First-principles data

1. tin dioxide (I4/m), applied [100]–[001] shear of +2.25%: PBEsol calculated band gap 1.9 eV; vs expt.: unstrained SnO2 (phase not stated): band gap = 3.6 eV (bulk, approximate)
2. Mn2Ni3 (R-3m), ε_biax = -2.4% in the (10-10) plane: SOGGA11 (remark: doubtful) density of states within about 0.2 eV of the Fermi level 1.671 states/eV per atom, largest spin moment on one atom 0.391 μB
3. RuPd4PtSi3 (Amm2): HSE06 energy of formation -0.8 eV/atom
4. Cu7Pb (Fm-3m): GFN1-xTB (tight binding) lowest optical phonon at the zone centre (negative if imaginary) 31.88 cm⁻¹